{"formula": "Ca3GeSe4", "sg": "R3m", "xc": "r2SCAN+rVV10", "total magnetic moment per atom [μB/atom]": 0.00}
{"formula": "Li3Co2Ge2", "sg": "R-3m", "xc": "DFT-r2SCAN", "total magnetic moment per atom [μB/atom]": 0.00}
{"formula": "KYPd2As2", "sg": "P63/mmc", "xc": "DFT-r2SCAN", "total magnetic moment per atom [μB/atom]": 0.00}
{"formula": "Ba3Ag2", "sg": "I4/mmm", "xc": "DFT-r2SCAN", "total magnetic moment per atom [μB/atom]": 0.00}
{"formula": "BaGaGe", "sg": "P3m1", "xc": "DFT-PBEsol", "total magnetic moment per atom [μB/atom]": 0.00}
{"formula": "TaPd", "sg": "P4/nmm", "xc": "DFT-r2SCAN", "total magnetic moment per atom [μB/atom]": 0.00}
{"formula": "NaYI4", "sg": "P2/m", "xc": "vdW-DF-cx", "total magnetic moment per atom [μB/atom]": 0.00}
{"formula": "Cs4WO5", "sg": "C2", "xc": "DFT-r2SCAN", "total magnetic moment per atom [μB/atom]": 0.00}